DFT results

Task: estimate the hybrid DFT (HSE06) result for a titanium interstitial (Ti(i)) in baddeleyite-type hafnium oxide (spin magnetic moments of 0 and 1 μB in charge states +4 and +3, respectively) (remark: such barriers missed their lab check, and real ones can be far lower).
Answer: Marcus activation energy for electron capture by the defect in charge state +4 0.89 eV

Q: What does DD-r2SCAN give for an iron interstitial (Fe(i)) in zinc blende Si0.5Ge0.5 (ordered alloy, total magnetic moment 3 μB for q = +1 and 2 μB for q = 0) (remark: such barriers missed their lab check, and real ones can be far lower)?
A: The Marcus activation energy for electron capture by the defect in charge state +1 is 0.61 eV and the Marcus barrier for hole capture in charge state 0 is 0.25 eV.